Calculated properties

* K2TaNbO6 [Fm-3m]: PW91 (remark: doubtful: the cell and its end members may not have kept one structure) mixing enthalpy with respect to Pm-3m KTaO3 and Pm-3m KNbO3 0.423 meV atom⁻¹